With HSE06, we obtain for a (110) slab of Al3CuNiCo [P4mm] (6.1 Å thick film) a magnetic moment of 0.23 μB/atom.
Calculations on CoRuLaB2 [I-4m2] with r²SCAN+rVV10 yield a volume of 14.4 Å³/atom.
With HISS, we obtain for the (11-20) surface of CaAgF3 [R3c] (11.9 Å film) a calculated band gap of 5.04 eV.
Calculations on SnCaSr [P-62m] with HSE06 yield a calculated band gap of 0.44 eV.